First-principles data

* TiTaCr (Imma): DFT (r2SCAN) real part of the dielectric function at 633 nm -3.8, optical dielectric constant (imaginary part, 633 nm) 31
* Co2Ru2Ir5 (P-1): DFT (r2SCAN) 3d-projected local density of states at the Fermi level per eV per cobalt atom 1.20, 4d-projected local density of states at the Fermi level per eV per ruthenium atom 1.15, 5d-projected local density of states at the Fermi level per eV per iridium atom 0.86
* CsLi2(OH)3 (P2_1/m): DFT (r2SCAN) pressure derivative of the band gap 241 meV/GPa, calculated derivative of the band gap with respect to ln V -6.18 eV, calculated direct-gap volume deformation potential aV -6.18 eV, bulk modulus 25.6 GPa
* Ba3ZnGa3 (C2/m): DFT (r2SCAN) calculated VBM–CBM gap 0.00 eV